Simulation summary

HfCoZn (space group No. 63) by DFT (LDA) -> DOS within ~0.2 eV of E_F 0.534 states/eV per atom
TaCu2Al (space group No. 99) by MACE-MPA-0 (machine-learned potential) -> elastic modulus C44 109.3 GPa, VRH Poisson's ratio 0.319, longitudinal sound speed in the polycrystalline material 4.856 km/s, polycrystalline transverse sound velocity 2.506 km/s, Debye temperature Θ_D from the average sound velocity 346.1 K
GaTe (space group R-3m), -1.5% uniaxial strain along [11-20] by HSE06+D3(BJ) -> calculated band gap 0.50 eV; vs observed: unstrained GaTe (C2/m): band gap = 1.66 eV (298 K)
CsCaP (space group No. 129), +1% biaxial strain in the (001) plane, other dimensions held by BEEF-vdW -> energy relative to the unstrained structure 1.051 meV atom⁻¹, mean in-plane normal stress in the tension-positive convention 0.509 GPa
Hf3TiN (space group No. 221) by DFT-PBEsol -> lowest Γ-point phonon frequency excluding acoustic modes (imaginary reported as negative) 120.4 cm⁻¹
Mg2La2Ag3AuAl2 (space group C2) by TM -> calculated band gap 0.00 eV
Rh5Ru (space group No. 123) by DFT-PBEsol -> lowest Γ-point phonon frequency excluding acoustic modes (imaginary reported as negative) 103.2 cm⁻¹, ρ_ph(300 K) in the ab plane 6.360 uOhm cm, 300 K lattice-scattering resistivity along c 8.827 uOhm cm, electron-phonon coupling constant λ 0.421, conduction-electron mean free path at 300 K 6.426 nm
Pt4Al3Sn5 (space group No. 215) by DFT-r2SCAN -> average volume per atom 20.3 Å^3/atom
CsLiAg2Br4 (space group No. 23) by DFT-HSE06 -> maximum phonon frequency at Γ (simulation cell) 287.4 cm⁻¹
ZnHg3S2Se2 (space group No. 5) by MACE-MPA-0 (machine-learned potential) -> G_VRH 15.84 GPa, aggregate Young's modulus Y (VRH) 42.72 GPa, maximum phonon frequency at Γ (simulation cell) 252.1 cm⁻¹, alloy formation enthalpy from the I-42d parent compounds Hg2SSe and Zn2SSe 9.694 meV atom⁻¹, VRH Poisson's ratio 0.348, longitudinal sound speed in the polycrystalline material 3.156 km/s
Li3PS4 (space group No. 215) by B1WC -> average volume per atom 26.7 Å^3/atom
TiSi3C4 (space group No. 160), at 4 GPa by DFT-r2SCAN -> calculated lowest direct bandgap 1.797 eV
TiIrZnAl (space group No. 216) by DFT-PBEsol -> heat of formation -0.67 eV per atom
LaScN2 (space group No. 65) by HSEsol+SOC -> calculated lowest direct bandgap 0.170 eV
Cr5Pb (space group No. 65), on the lattice of V5Pb by DFT-PBEsol (remark: doubtful) -> mean nearest-neighbor separation 2.517 Å, d_avg (Cr site to first-shell neighbours) 2.749 Å
YCo2Ag (space group No. 123), on the lattice of ScCo2Ag by DFT-PBEsol -> mean nearest-neighbor separation 2.668 Å, mean distance between the yttrium site and the 12 closest atoms 2.691 Å